With B3LYP-D4/C-PCM with no outer waters, we obtain for the aqueous [Au(C5H7O2)(OH)(H2O)2]⁺ ion (square planar, singlet, ligand bound by 1 C; ligand, in any protonation state: acetylacetonate) a d(Au–C_ligand) of 2.071 Å, an Au–OH bond length of 1.959 Å, a shortest Au–O(aqua) bond length of 2.073 Å and a longest Au–OH2 bond length of 2.184 Å.